Simulation summary

Compound & Symmetry & Case & Functional & Remark & Result \\
\hline
vacancy-ordered double perovskite rubidium hexachlorozirconate & Fm$\bar{3}$m, No. 225 & (3 3 1) facet, terminated by 2 Cl (out of RbCl$_3$) over RbCl (out of RbCl$_3$) and Zr & r2SCAN+rVV10 & - & outward displacement of the outermost Cl atoms relative to the slab centre -0.03 Å \\
La$_3$AsO$_3$ & C2/m, No. 12 & (1 0 $\bar{2}$) facet, terminated by LaO$_3$ over La, from the bulk band edges & r²SCAN & - & E$_{vac}$ − E$_{CBM}$ 1.46 eV \\
K$_2$NaFeO$_3$ & Cmme, No. 67 & (0 0 1) facet, terminated by half a plane of Na over K & r2SCAN+U & - & atom-projected moment m of the Fe atoms closest to the surface 3.64 μB \\
Ba4PdN & C2/m & - & r2SCAN+rVV10 & - & atomic volume 39.9 Å³ per atom \\
C20H44Li2N4 & P-1 & O on N's site, site 2i at 0.11 0.59 0.21 & r2SCAN+rVV10 with HSE06 band edges & - & zero-phonon energy for hole capture at a centre of charge -1 2.76 eV; reorganization energy for hole capture by the q = -1 defect 1.24 eV; average phonon energy for hole capture in charge state -1 87 meV; classical energy barrier for hole capture by multiphonon emission at charge -1 0.46 eV; emission peak energy for radiative hole capture in charge state -1 1.52 eV; full width at half maximum of the emission band at room temperature for hole capture at charge -1 0.80 eV \\
BaSr$_2$SnO & P4/mmm, No. 123 & (0 0 1) facet, terminated by half a plane of Sr$_2$O over BaSn & r2SCAN+rVV10 & - & outward displacement of the outermost Sr atoms relative to the slab centre -0.29 Å; outward displacement of the outermost O atoms relative to the slab centre -0.19 Å \\
C$_{16}$H$_{13}$ClO$_2$S & P$\bar{1}$, No. 2 & self-trapped hole (STH) & r2SCAN+rVV10 & - & self-trapping energy E$_{ST}$ 0.07 eV; E$_t$ − E$_v$ 0.22 eV; strain energy of the distorted lattice 0.15 eV \\
orthorhombic disilicon dinitride oxide & - & nickel interstitial migration, 1+ charge state, unpaired electrons: 1 & HSE06 & this method missed its lab check & energy barrier to migration along [0 0 1] 0.14 eV \\
Na$_3$In(PO$_4$)$_2$ & C2/m, No. 12 & (1 1 1) facet, terminated by half a plane of Na over O, from the bulk band edges & HSE06 & - & E$_{vac}$ − E$_{CBM}$ 1.87 eV \\
K$_2$LiAlH$_6$ & R$\bar{3}$m, No. 166 & (0001) facet, terminated by half a plane of Li over K and, on the other side, terminated by half a plane of Li over KH$_3$ & r²SCAN & - & mean E$_{surf}$ 0.50 J/m²; unoccupied surface-state depth (E$_c$ − E$_{ss}$) 1.19 eV; average isotropic surface stress (positive = tensile) -0.2 N/m \\
Chevrel-phase CuMo$_3$S$_4$ & P$\bar{1}$, No. 2 & (1 0 0) facet, terminated by S over Cu & r²SCAN & - & mean tensile surface stress (τ$_{11}$ + τ$_{22}$)/2 0.1 N/m \\
europium dicarbide & I4/mmm, No. 139 & (1 1 0) facet, terminated by EuC$_2$ over EuC$_2$ & r²SCAN & - & workfunction 2.87 eV \\